Calculated properties

FeCuN (P4/nmm)
functional: DFT (PBEsol)
lowest Γ-point phonon frequency excluding acoustic modes (imaginary reported as negative): 59.83 cm-1